First-principles data

PBE gives V_{F}[0] in BBe₂F₂KO₃ (R32) (36-atom supercell) a net spin magnetisation per cell of 1 μB and a maximum local spin moment of 0.067 μB.
PBEsol predicts that Mn_{Mo} in MoN₂Nb (P3̄m1) (1 out of 8) has a substitution energy of -0.46 eV.
r²SCAN predicts that Y_{Ni}[0] (6-fold site) in CaCu5-type Ni₅Y (36-atom supercell) has an electronic DOS in a window of about ±0.4 eV centered on the Fermi energy of 0.850 states/eV per atom, a spin polarization near the Fermi level of -44.15 %, a net spin magnetisation per cell of 8.887 μB and a maximum local spin moment of 0.460 μB.
PBEsol predicts that GeO₈Si₂Sn (P2) has a bulk modulus K of 253 GPa.